Calculated properties

We ran rev-vdW-DF2 on the reaction Ru(C2H5)Cp(CO)2* → Ru(C2H4)Cp(CO)2* + H* on Ru(10-15) precovered with 8.9 O per nm² (lateral cell area: 1.69 nm²) (remark: the layer has a lower arrangement that the search missed; the layer rearranges into a higher form than its reference, and a lower one may exist; the search may have missed a lower arrangement of the layer; further bonds break past the saddle) and found that its C-H bond length in the transition state (breaking bond) is 1.65 Å, its magnitude of the TS imaginary frequency with the slab atoms held fixed is 629 cm-1, its net adsorbate charge at the transition state from Bader analysis is 0.06 e and its zero-point vibrational energy correction to the forward reaction barrier is -0.16 eV. When an ordered monolayer of the sulfonic acid C12H26O3S (R-SO3H → RSO3* + ½ H2, R = dodecyl) on bare Ir(111) (3.93 molecules per nm², 1 per cell) is calculated with BEEF-vdW on rev-vdW-DF2 geometries (remark: not checked against measurements; a thicker slab probably binds a little more strongly), the reaction energy per molecule relative to the uncoated surface and gas-phase molecules (negative = favorable) is -1.33 eV. We ran r2SCAN meta-GGA on a Ga atom (bonded to 5 O; 3.74 Å from the defect) at interstitial H (charge -1; as a hydroxyl; nearest metals Ga at 2.6 Å, In at 2.7 Å, Ga at 2.8 Å, Ga at 2.9 Å and Ga at 3.2 Å) in amorphous In-Ga oxide (In:Ga = 1:5) (remark: not checked against measurements; a learned potential made the glass; metals trap two of the electrons, and in HSE06 such forms are almost never as stable as charge +1; includes a lasting rearrangement of the glass; without the cell's charged background, about 0.2 eV higher per unit of positive charge; with the core hole its sign may differ) and found that its Ga 1s BE shift (initial state only) vs. mean Ga BE of the defect-free film is -0.04 eV and its initial-state gallium 1s core-electron binding energy minus that of the same atom without the defect is 0.15 eV. We ran HSE06 on r²SCAN geometries on an O atom (bonded to 4 In; 3.98 Å from the defect) at an O vacancy (charge 0; the missing O was bonded to 4 In; nearest metals In at 1.8 Å, In at 1.9 Å, In at 2.4 Å, In at 2.5 Å and Ga at 3.5 Å) in amorphous InGaO_x (In/Ga = 2/1) (remark: such values missed their lab check; a learned potential made the glass) and found that its ¹⁷O NMR quadrupolar coupling parameter C_Q is 2.48 MHz. We ran r²SCAN+rVV10 on the band of the umbrella of CH3 bonded to Si (one mode per cell) at the reacting site after the step SiH3CH3(g) → SiH2CH3* + H* (at the two atoms of one dimer (bare Si and bare Ge)) on bare Si(001)-2×1 (A_cell = 2.4 nm²) (remark: not checked against measurements; the product may have lower forms) and found that its infrared intensity I⊥ (per cell, field perpendicular to the surface plane) is 0.2 km/mol. When an O atom (bonded to 1 In and 2 Ga; 3.49 Å from the defect) at an O vacancy (charge 0; the missing O was bonded to 2 In and 2 Ga; nearest metals In at 1.8 Å, Ga at 2.1 Å, Ga at 2.1 Å, In at 2.6 Å and Ga at 3.3 Å) in amorphous In-Ga oxide (In:Ga = 1:2) is calculated with r2SCAN meta-GGA (remark: not checked against measurements; a learned potential made the glass; with the core hole its sign may differ), the O 1s BE shift (initial state only) vs. mean O BE of the defect-free film is -0.29 eV and the initial-state oxygen 1s core-electron binding energy minus that of the same atom without the defect is -0.20 eV. When an O atom (bonded to 4 In at 2.07 to 2.30 Å) (the higher in coupling of 2 such) in amorphous In2O3 (defect-free, quenched sample 5) is calculated with r²SCAN with semicore states (remark: such values missed their lab check; a learned potential made the glass), the ¹⁷O NMR quadrupolar coupling parameter C_Q is 2.50 MHz. When an added argon atom in amorphous WSi2 (in one cell, at the highest saddle of the easiest endless path, with nearby atoms Si 2.39, W 2.39, Si 2.80 Å away, without zero-point energy) is calculated with r2SCAN meta-GGA (remark: not checked against measurements; a site's energy may be too low, if the glass itself settled; a cell of the glass isn't fully settled; the settled glass's own saddles weren't calculated, which makes the barrier unsure; a most stable site has a host atom moved to another place, and a lower one may have been missed; the chain of hops may not join up in DFT; for H in metallic glasses such barriers are mostly above the measured ones; a learned potential made the glass), the diffusion activation energy ED is 5.39 eV. We ran r²SCAN on HSE06 geometries on a Ta–Sc defect pair (Ta_Hf–Sc_Hf) in hafnium oxide (HfO2) (Pca21) (charge -1, spin 1/2, about C1 symmetry, nucleus: Hf with 7 O at 2.03 to 2.26 Å, 3.41 Å from the atom with the most spin) (remark: hardly checked against measurements for such a metal; the electron may be partly the host's own; the isotropic part lacks core polarization) and found that its isotropic hyperfine coupling constant of ¹⁷⁷Hf is 5.23 MHz and its dipolar ¹⁷⁷Hf hyperfine coupling constant T (A∥ = a_iso + 2T) is -0.26 MHz. We ran r²SCAN with a full core hole on an O atom (neighbours Zn at 1.96 Å (which has 4 O), In at 2.03 Å (5 O), In at 2.13 Å (6 O)) in amorphous InGaZnO4 cooled from the melt at 270 K/ps (undefected host, quenched structure no. 6, broadening width 1 eV, energies corrected to reproduce the experimental peak in ZnO) (remark: such values missed their lab check; a learned potential made the glass) and found that its oxygen K-edge XAS onset (0.25 Mb cross-section threshold) is 530.93 eV, its intensity-weighted mean energy of the O K-edge absorption (528–548 eV) is 538.02 eV, its position of the 1st of 3 absorption peaks at the O K edge is 533.0 eV, its position of the 2nd of 3 oxygen K-edge absorption peaks is 535.7 eV and its energy position of peak 3 of 3 in the O K-edge absorption spectrum is 538.1 eV. When an orthorhombic (Pca2_1) HfO2(001) ferroelectric capacitor with Mo(110) electrodes at zero bias (8 cation planes thick, bcc Mo strained to fit the film, abrupt single-domain model, polarization counted from cubic fluorite, with 1/2 O removed for each outermost cation at its top interface, at the bottom electrode) is calculated with PBEsol on r²SCAN+rVV10 geometries (remark: the same calculation in r2SCAN+rVV10 missed its lab check; includes any change in the interface's bonding), the Φn(P away from electrode) − Φn(P toward electrode) is -0.67 eV. We ran r2SCAN meta-GGA on an O atom (bonded to 3 Ga; 3.09 Å from the defect) at an O vacancy (charge +2; the missing O was bonded to 3 Ga and 1 Zn; nearest metals Ga at 1.9 Å, Ga at 2.3 Å, Zn at 2.5 Å, Ga at 2.8 Å and Ga at 3.0 Å) in amorphous GaZnO_x (Ga/Zn = 5/1) (remark: not checked against measurements; a learned potential made the glass; includes a lasting rearrangement of the glass; without the cell's charged background, about 0.2 eV higher per unit of positive charge; with the core hole its sign may differ) and found that its O 1s BE shift (initial state only) vs. mean O BE of the defect-free film is 0.32 eV and its initial-state oxygen 1s core-electron binding energy minus that of the same atom without the defect is -0.27 eV.